monoclinic YAl₃N₄ (space group Cm), Zn_Y, ordered alloy; DD-RSH-CAM; distance from the Zn atom to its nearest neighbour, N (charge +1) 1.94 Å; displacement of the Zn atom from the lattice site (charge +1) 0.48 Å; distance from the Zn atom to its nearest neighbour, N (charge 0) 2.01 Å; displacement of the Zn atom from the lattice site (charge 0) 0.18 Å; distance from the Zn atom to its nearest neighbour, N (charge -1) 2.01 Å; displacement of the Zn atom from the lattice site (charge -1) 0.05 Å